crystal, space group, functional, remark, result
SnFe2MnN, "P4/mmm, tetragonal", r2SCAN, -, plasma frequency 3.74 eV; rms Fermi velocity 4.05 ×10⁵ m/s; resistivity times mean free path 15.6 ×10⁻¹⁶ Ω m²; lowest plasma frequency 3.43 eV; highest plasma frequency 4.30 eV; resistivity times mean free path along best axis 11.4 ×10⁻¹⁶ Ω m²
ScRaF5, "Cmcm, orthorhombic", r²SCAN shifted to the HSE06 gap, -, refractive index at 589 nm (along a) 1.58; refractive index at 589 nm (along b) 1.60; refractive index at 589 nm (along c) 1.62
CoCe8S17, "C2/m, monoclinic", r2SCAN, -, magnetic moment 0.0 μB/atom
Ba2RhPtGe, P4/nmm, r2SCAN, -, interband ε2 (3 eV) 10; interband ε2 (5 eV) 5.6
RhCr2Ag2S6, "C2/m, monoclinic", r2SCAN, -, elastic constant (C11) 98.8 GPa; elastic constant (C12) 40.0 GPa; elastic constant (C13) 39.2 GPa; elastic constant (C22) 102 GPa; elastic constant (C23) 31.5 GPa; elastic constant (C33) 164 GPa
Au2Ho5Sb, "I4/mcm, tetragonal", r2SCAN, "metallic, and in good metals electrons carry most of the heat", bulk over shear modulus 2.53; longitudinal sound speed 3.20 km/s; transverse sound speed 1.63 km/s; mean sound speed 1.83 km/s; Debye temperature 184 K; minimum lattice thermal conductivity 0.41 W/(m K)
RuRh3Pt12, P4/mmm, r2SCAN, -, "electrons per atom (filled shells, Ru 4d) 7.1; band centre from the Fermi level (filled shells, Ru 4d) -3.10 eV; electrons per atom (filled shells, Rh 4d) 8.2; band centre from the Fermi level (filled shells, Rh 4d) -2.63 eV; electrons per atom (filled shells, Pt 5d) 8.9; band centre from the Fermi level (filled shells, Pt 5d) -3.68 eV"
Rb2Bi2NpS6, C2/m, r²SCAN+rVV10, -, hole mass (along b) 0.89 m_e; hole mass (along a) 1.6 m_e; hole mass (normal to the ab plane) 22 m_e
V3AgO8, "P-3m1, trigonal", r²SCAN + spin-orbit coupling, -, valence spin splitting 0.00 meV; valence spin splitting coefficient α 0.00 eV Å; conduction spin splitting 0.00 meV; conduction spin splitting coefficient α 0.00 eV Å
Zn2Cu2Sr, "I4/mmm, tetragonal", r2SCAN, -, field gradient Vzz (Sr) 2.63 ×10²¹ V/m²; field gradient's asymmetry (Sr) 0.00; quadrupole coupling size (Sr) 19.4 MHz; highest NQR line (Sr) 3.24 MHz; field gradient Vzz (Cu) -2.41 ×10²¹ V/m²; field gradient's asymmetry (Cu) 0.00
Rh3B, "Imm2, orthorhombic", r2SCAN, -, field gradient Vzz (B) -0.29 ×10²¹ V/m²; field gradient's asymmetry (B) 0.09; quadrupole coupling size (B) 0.287 MHz; highest NQR line (B) 0.144 MHz
V2RbIO8, "C2/m, monoclinic", r2SCAN, -, electron density of states mass 1.9 m_e; effective density of conduction states at 300 K 6.5e+19 per cm³; distance to the next conduction band 0.43 eV; hole mass 3.2 m_e; hole density of states mass 3.4 m_e; effective density of valence states at 300 K 1.6e+20 per cm³
BiPt4Sr2Sb3, "P-4m2, tetragonal", r2SCAN, -, mean Bader basin volume (Sr) 19.4 Å³; mean Bader basin volume (Pt) 26.2 Å³; mean Bader basin volume (Bi) 24.7 Å³; mean Bader basin volume (Sb) 23.6 Å³
PbRb2Cl2F4, "I4/mmm, tetragonal", r²SCAN+rVV10, -, hole mass (in the ab plane) 30 m_e; hole mass (along c) 8.6 m_e
MoOBr3, "P2_1/c, monoclinic", HSE06, -, calculated band gap 1.6 eV
GaAgMg3, "C2/m, monoclinic", r2SCAN, -, interband ε2 (0.5 eV) 124; interband ε2 (0.75 eV) 86; interband ε2 (1 eV) 61; interband ε2 (1.25 eV) 47; interband ε2 (1.5 eV) 37; interband ε2 (2 eV) 23
Ir2Rh3Sr2B4, "Fmmm, orthorhombic", r2SCAN, -, calculated band gap with spin-orbit coupling 0.00 eV
Re2Sb4O13, "P-1, triclinic", r²SCAN+rVV10, -, "electrons per atom (filled shells, O 2p) 4.8; band centre from the valence band top (filled shells, O 2p) -3.19 eV"
AuSrBaN, "Cmcm, orthorhombic", r²SCAN shifted to the HSE06 gap + spin-orbit coupling, -, refractive index at long wavelengths 4.47; electronic permittivity 20.0; refractive index at 589 nm 2.72; birefringence at long wavelengths 1.218; birefringence at 589 nm 1.242; onset of direct absorption at 1 per μm 0.22 eV
Sc8GeTe4Se3, "R-3m, rhombohedral", r2SCAN, -, plasma frequency 3.01 eV; rms Fermi velocity 3.90 ×10⁵ m/s; resistivity times mean free path 22.8 ×10⁻¹⁶ Ω m²; lowest plasma frequency 2.19 eV; highest plasma frequency 3.34 eV; resistivity times mean free path along best axis 18.7 ×10⁻¹⁶ Ω m²
NiMoAs2, "P6_3/mmc, hexagonal", HSE06, -, calculated band gap 0.0 eV
CrFe2Cl8, "Cm, monoclinic", r²SCAN+U+rVV10, -, magnetisation 0.25 T
CaC2S2O6F6, "R-3, rhombohedral", r²SCAN+rVV10, -, field gradient Vzz (Ca) -0.79 ×10²¹ V/m²; field gradient's asymmetry (Ca) 0.00; quadrupole coupling size (Ca) 0.776 MHz; highest NQR line (Ca) 0.166 MHz; field gradient Vzz (C) -3.10 ×10²¹ V/m²; field gradient's asymmetry (C) 0.00
NiRhCu6, Amm2, r2SCAN, -, mean Bader basin volume (Ni) 11.4 Å³; mean Bader basin volume (Rh) 15.1 Å³; mean Bader basin volume (Cu) 11.2 Å³